Computed values

With MACE-MPA-0 (machine-learned potential), we obtain for ZrHfCN in I-4m2 a mean atomic volume of 12.3 A^3/atom.
With hybrid DFT (HSE06), we obtain for zinc blende indium antimonide a calculated E_g of 0.25 eV. When InSb (F-43m) is measured, the band gap is 0.17 eV (sphalerite, 300 K, direct).